Within r²SCAN, a Zn atom (bonded to 5 O; to 4 O without the defect; 3.35 Å from the defect) at interstitial H (charge -1; as H on metal; nearest metals In at 1.9 Å, Ga at 2.0 Å, Zn at 2.6 Å, Ga at 3.1 Å and Zn at 3.4 Å) in amorphous-phase InGaZnO4 (remark: not checked against measurements; a learned potential made the glass; usually not the lowest form at this charge; without the cell's charged background, about 0.2 eV higher per unit of positive charge; with the core hole its sign may differ) is found to have an initial-state ΔBE(Zn 1s) vs. the Zn mean in the defect-free film of -0.14 eV and an initial-state ΔBE(Zn 1s) vs. the same atom without the defect of 0.15 eV.